Calculated properties

r2SCAN meta-GGA predicts that Se on Si's site next to interstitial Ni in diamond cubic Si (space group Fd-3m) (charge 0) (remark: such values missed their lab check; one k-point can split like atoms by about 0.3 eV; the frozen core may make Si's shifts 10 to 20% too large) has an initial-state shift in Si 2p core-electron binding energy (ΔCEBE) from its perfect-crystal value, for a single atom 1.9 Å from the defect center of 0.42 eV, an initial-state shift in Si 2p core-electron binding energy (ΔCEBE) from its perfect-crystal value, for a single atom 2.3 Å from the defect center of 0.54 eV, a Si 2p binding-energy shift from the defect-free crystal in the initial-state approximation (average of 2 atoms 2.9 Å from the defect center) of 0.09 eV, a Si 2p binding-energy shift from the defect-free crystal in the initial-state approximation (average of 2 atoms 3.2 Å from the defect center) of 0.08 eV, a Si 2p binding-energy shift from the defect-free crystal in the initial-state approximation (average of 2 atoms 3.3 Å from the defect center) of 0.08 eV and an initial-state shift in Si 2p core-electron binding energy (ΔCEBE) from its perfect-crystal value, for a single atom 3.6 Å from the defect center of 0.62 eV. r2SCAN meta-GGA gives the point defect Cl_C in 4H-SiC (polytype 4H, defect charge +1, C position with 4-fold Si coordination at 1.88-1.90 Å) (remark: such values missed their lab check; the ground state's spin is unsure; the frozen core may make Si's shifts 10 to 20% too large) an initial-state shift in Si 2p core-electron binding energy (ΔCEBE) from its perfect-crystal value, for a single atom 2.2 Å from the defect center of 1.38 eV, a silicon 2p initial-state core-level shift (CLS) in binding energy with respect to the pristine crystal, for the one atom with the lower value among 2 inequivalent types 2.3 Å from the center of the defect of 1.27 eV, an initial-state Si 2p core-level binding energy shift relative to the pristine crystal for an atom 2.3 Å from the defect center (higher value of 2 inequivalent site types at that distance) of 1.33 eV and an initial-state shift in Si 2p core-electron binding energy (ΔCEBE) from its perfect-crystal value, for a single atom 2.6 Å from the defect center of -0.34 eV.